HSE run on Mo3RuN4 (space group P-3m1) finished: formation energy = -0.14 eV/atom